Calculated properties

crystal, symmetry, case, theory, remark, result
amorphous-phase LaAlO₃, -, "one He atom, at one cell's lowest site, centred 2.56 Å from the nearest atom of the undisturbed glass, closest contacts He to O 2.62 Å and He to O 2.63 Å", r²SCAN on r²SCAN+rVV10 geometries, not checked against measurements; a learned potential made the glass, "dissolution energy (referenced to the free gas, negative if favorable) 0.17 eV"
cubic TiRu, Pm3̄m, "Ta(Ti) defect, rich limits from the elemental reference phases or the onset of spontaneous vacancy formation, neglecting secondary compound phases", optB86b-vdW on r²SCAN geometries, not checked against measurements, "Ta impurity formation energy in the Ru-rich limit, referenced to bulk Ta -0.87 eV; Ta impurity formation energy in the Ti-rich limit, referenced to bulk Ta 0.66 eV"